* Nb2Rh3Zn [P4/mmm], (110) surface, 4.1 Å film: HISS (remark: doubtful: it includes the strain energy of another functional's geometry) surface energy 2.17 J/m2
* Sc2TiRu3Si3 [Amm2], (010) slab, 5.8 Å film: rev-vdW-DF2 (remark: doubtful: it includes the strain energy of another functional's geometry) surface energy 2.42 J/m2
* Mg2La3Pt2AuIn [Amm2], (010) surface, 13.2 Å film: PBEsol surface energy 1.20 J/m2
* Nb2Al3 [C2/m], (110) slab, 9.7 Å film: PET-OMat-S (machine-learned potential) surface energy 2.10 J/m2